First-principles data

When Al1 In1 N5 Sc3 (Imm2) is calculated with r2SCAN, the hole conductivity effective mass (directional harmonic mean) is 0.492 m_e.
We ran PBEsol on TiNiTaCo6Al3 (Pmm2) and found that its V/N is 12.0 A^3/atom.
We ran PBE on the (010) O4 Ta1 Ti1 surface (Cmmm) (10.2-Å-thick slab) and found that its electron work function is 4.21 eV.
When the (11-20) Cd1 Mg1 Se2 surface (R-3m) (5.9-Å-thick slab) is calculated with PBEsol, the surface energy σ is 0.79 J/m^2.
When neutral Zr on the Ti site (ZrTi) in N4 Ti1 Zr3 (Pm-3m) (32-atom supercell, elemental reference states) is calculated with PET-OMAD-S (machine-learned potential), the formation energy E$_{f}$ is -0.42 eV.
When the (010) Ge1 Ni2 Si1 surface (P2$_{1}$/m) (3.4-Å-thick slab) is calculated with RPBE (remark: doubtful: it includes the strain energy of another functional's geometry), the surface energy σ is 1.35 J/m^2.
We ran r2SCAN+D3(BJ) on a 2D form of Ag1 P2 Se6 V1 (C2) (2 layers thick) (remark: doubtful: the cells may differ in a second way, such as a distortion that only some of them made, so their differences needn't come from the stated change) and found that its calculated electronic band gap is 0.65 eV.
We ran HSE06@PBE on an Al dopant on an In site (AlIn) in Ga2 In1 N3 (Cmc2$_{1}$) (1-in-4 replacement) and found that its calculated max. energy gap near E$_{F}$ is 2.381 eV and its calculated gap between the highest occupied and lowest unoccupied levels is 2.381 eV.
We ran r2SCAN on neutral Be on the Au site (BeAu) in FeSi-type AuBe (cell size N$_{atoms}$ = 32) and found that its density of states within about 0.4 eV of the Fermi energy is 0.195 states/eV per atom.
When a neutral In vacancy (site 1 of 4) in In4AlPAs4 (Cm) (30-atom cell) is calculated with r2SCAN, the calculated max. energy gap near E$_{F}$ is 0.682 eV and the calculated gap between the highest occupied and lowest unoccupied levels is 0.000 eV.
When a 2D form of Cl2 Hf1 N2 Zr1 (R3m) (layer count 1) is calculated with PET-MAD-S 1.6+D3(BJ) (machine-learned potential), the cleavage energy is 0.24 J/m^2.
We ran rev-vdW-DF2 on the (010) Hf1 O4 Ti1 surface (P2$_{1}$2$_{1}$2) (5.1-Å-thick slab) and found that its E$_{vac}$ − E$_{CBM}$ is 4.07 eV.
We ran PBEsol on FePt2Ni (Pmmm) (remark: without LO-TO splitting) and found that its maximum zone-center phonon frequency (no LO-TO splitting) is 239 cm-1.
We ran r2SCAN+rVV10 on the (010) Au1 In2 Sb3 surface (Imm2) (20.9-Å-thick slab) and found that its calculated electronic band gap is 0.00 eV.
We ran r2SCAN on the (110) surface of HfTaNbC3 (I4mm) (9.0 Å film) and found that its density of states within about 0.2 eV of the Fermi energy is 0.228 states/eV per atom.
When C3 Ta2 Ti1 (P-3m1) is calculated with PET-MAD-S 1.6 (machine-learned potential), the enthalpy of formation is -0.87 eV per atom.